formula  system  method  remark  ⁶⁷Zn quadrupole coupling constant (C_Q) [MHz]  quadrupole asymmetry parameter η
amorphous form of InGaZnO4  Zn atom (bonded to 4 O; to 5 O without the defect; 2.39 Å from the defect) at an O vacancy (charge +2; the missing O was bonded to 1 In and 3 Zn; nearest metals Zn at 2.2 Å, In at 2.2 Å, Zn at 2.4 Å, Zn at 2.5 Å and Zn at 3.3 Å)  r2SCAN meta-GGA  such values missed their lab check; a learned potential made the glass; the sign means little, as η is near 1  -15.7  0.95